symmetric tilt grain boundary on the (112) plane about the [1-10] axis in WSi2 (C11b structure) by PBEsol (remark: not checked against measurements) → separation work 3.80 J/m²
P7 Pd9 Zr5 (Amm2), relaxed using the r2SCAN functional, a the shortest axis and b the longest by LAK + Boltzmann transport with a constant mean free path (remark: the same calculation in r2SCAN missed its lab check) → single-band carrier concentration at 295 K from the absolute value of the mean R_H 0.471 ×10²² cm⁻³, Hall-effect mobility at 295 K per nm of carrier mean free path 2.47 cm²/(V s)
a single Cu adatom on Si(100)-(2×1), with one H on each dimer atom by rev-vdW-DF2 (remark: the same calculation in r2SCAN+rVV10 missed its lab check on metal adatoms; the adatom is metastable, as it's lower once it enters or rearranges the surface) → E_ads (vs. isolated atom, negative = bound) -1.771 eV
an O vacancy with added N near the interface of amorphous SiO2 on amorphous InGaZnO4 (model 2), 2.3 Å into the amorphous InGaZnO4 from interface 1 by HISS (remark: one site in one model; the defect moves or rebonds away from this site; an unsure charge correction; a lower structure may be missing; includes a wider rearrangement of the stack; not checked against measurements) → passivation reaction energy referenced to N2 molecules, with the Fermi level at mid-gap of amorphous InGaZnO4 (negative = exothermic) 3.64 eV, defect passivation energy using NH3 precursor, 3/2 H2 released, mid-gap Fermi level of amorphous InGaZnO4 (negative = energy released) 4.87 eV
a 2-atom Pt cluster on bare monoclinic HfO2(-111), lowest form found, unreacted with the surface by PBEsol (remark: the same calculation in r2SCAN+rVV10 missed its lab check; a lower structure may have been missed) → formation energy per atom relative to the bulk metal 2.44 eV
monolayer NbOBr2 in the NbOI2 structure, unpolarized state clamped to the polar lattice, +1% equibiaxial strain by LDA (remark: not checked against measurements) → energy difference ΔE (this structure minus the polar one) 9.94 meV per 8-atom cell
one N atom replacing one O atom in a-InGaZnO4 at a reduced density of 5.53 g/cm³, charge -1, as a nitride ion, with N bonded to Zn at 1.89 Å, Ga at 1.89 Å, Zn at 1.96 Å, Zn at 1.97 Å by r²SCAN (remark: a learned potential made the glass) → highest local vibrational mode frequency of the defect (harmonic, frozen host) 646 cm-1, Bader charge q_Bader of that N -1.54 e
aqueous conversion of [SbCl2(OH)(H2O)] (seesaw, singlet) to [SbCl2(OH)(H2O)2] (square pyramidal, singlet), equation balanced using liquid H2O by PBE0-D3(BJ)/SMD//B3LYP-D4 with no outer waters (remark: not checked against measurements) → standard free energy change ΔG° at 25 °C 9.1 kJ mol⁻¹
the reaction CH2C(CH)O* → CH2C(C)O* + H* on Pt(111) by rev-vdW-DF2 (remark: this method missed its lab check) → activation energy from the adsorbed reactant 0.49 eV
W (Im-3m), O migration by the interstitial mechanism by RPBE + harmonic transition-state theory on rescaled r2SCAN geometries and vibrations (remark: the same calculation in r2SCAN missed its lab check on diffusivities) → log₁₀[D(100 °C)/(m² s⁻¹)] -9.1, log₁₀[D(400 °C)/(m² s⁻¹)] -8.1, log₁₀[D(800 °C)/(m² s⁻¹)] -7.6, effective activation energy of diffusivity, −k_B d(ln D)/d(1/T), at 400 °C 0.17 eV, log₁₀ of the diffusivity prefactor in m²/s at 400 °C -6.9
Σ73 (981)[-111] symmetric tilt grain boundary in fcc Al by PBEsol (remark: not checked against measurements; a lower structure may exist; the work of separation may be too high; may not be converged; may depend on the cell's size) → separation work 1.98 J/m²
C (Fd-3m), Ga on C's site, charge -1, no free-carrier scattering, 1e20 defects/cm³ by r2SCAN + T-matrix and Boltzmann transport (remark: this method missed its lab check on dopants that give free carriers) → reduction in lattice thermal conductivity at 300 K 76 %, added lattice thermal resistivity Δ(1/κ_L) at 300 K 1.3 m K/kW